First-principles data

r2SCAN gives HfO8Ti2V (P2) (remark: doubtful: the gap is so narrow that the bands may be inverted) a hole mass (harmonic mean over directions) of 1.514 m_e.
LAK gives Al4HfO10Ti (Amm2) ((001) biaxial strain, ε = -2.4%) a hole mass (harmonic mean over directions) of 0.999 m_e.
r2SCAN predicts that La2Si2O7 (lanthanum disilicate) (P21/m) ((001) biaxial strain, ε = +1.5%) has a hole mass (harmonic mean over directions) of 1.992 m_e.
LAK predicts that HfO8Ti2Zr (C2/m) has a hole mass (harmonic mean over directions) of 1.977 m_e.
PBEsol predicts that HfSiO4 (Fmmm) (+1.2% biaxial strain in the (100) plane) (remark: doubtful) has a hole mass (harmonic mean over directions) of 1.691 m_e.
LDA gives Ag3O2Rb (P-3m1) a hole mass (harmonic mean over directions) of 0.733 m_e.
r2SCAN predicts that thorutite (thorium titanate) has a hole mass (harmonic mean over directions) of 1.281 m_e.
PBEsol gives HfS8Zr3 (I-42m) a hole mass (harmonic mean over directions) of 0.446 m_e.
PBEsol gives Pb2ZrTiO6 (PZT 50/50) (Amm2) a hole mass (harmonic mean over directions) of 0.545 m_e.
mBJ gives CuCrO2 (C2/m) (-1% biaxial strain in the (001) plane) (remark: doubtful) a hole mass (harmonic mean over directions) of 1.478 m_e.
revPBE predicts that PbZrO3 (lead zirconate) (Pm-3m) (remark: doubtful) has a hole mass (harmonic mean over directions) of 0.469 m_e.
PBE predicts that Sr2HfPbO6 (Fm-3m) (remark: doubtful) has a hole mass (harmonic mean over directions) of 1.213 m_e.
r²SCAN+rVV10 gives MoTe4W (P-6m2) (remark: doubtful) a hole mass (harmonic mean over directions) of 1.282 m_e.
LDA gives STe4Zn5 (R3m) a hole mass (harmonic mean over directions) of 0.190 m_e.
PBEsol+D3(BJ) predicts that rock-salt magnesium oxide ((001) biaxial strain, ε = +2.4%) has a hole mass (harmonic mean over directions) of 0.826 m_e, an energy relative to the unstrained cell of 10.33 meV/atom and a mean in-plane stress, positive in tension of 7.564 GPa.
PBE predicts that a two-dimensional (2D) nanosheet of Hf2Se6Zr (ε_biax = +3% in plane) has a hole mass (harmonic mean over directions) of 0.168 m_e.
rev-vdW-DF2 predicts that CsF6NaRbSc (P4/nmm) (remark: doubtful) has a hole mass (harmonic mean over directions) of 5.290 m_e and a highest zone-centre vibration of the computed cell of 502.8 cm⁻¹.
LAK gives C3Si2 (I-4m2) (uniaxial [001] strain of -1.2%) (remark: doubtful) a hole mass (harmonic mean over directions) of 0.771 m_e.
PBEsol predicts that tetragonal calcium manganite (remark: doubtful) has a hole mass (harmonic mean over directions) of 2.570 m_e.
r2SCAN predicts that MgSe3Zn2 (P3m1) has a hole mass (harmonic mean over directions) of 0.353 m_e, a shear modulus (Hill average) of 24.30 GPa, a Young's modulus (Hill average) of 64.11 GPa, an elastic constant C11 of 98.30 GPa and an elastic constant C12 of 41.87 GPa.
r2SCAN gives O9SnSr3Zr2 (P4/mmm) (pressure: 4 GPa) a hole mass (harmonic mean over directions) of 1.325 m_e.
r2SCAN gives InGaAl2O6 (P-3m1) a hole mass (harmonic mean over directions) of 1.477 m_e.
PBE predicts that Cd4S6Sn (Cc) has a hole mass (harmonic mean over directions) of 0.672 m_e.
PBE gives CsF2K (R-3m) (remark: doubtful) a hole mass (harmonic mean over directions) of 3.717 m_e.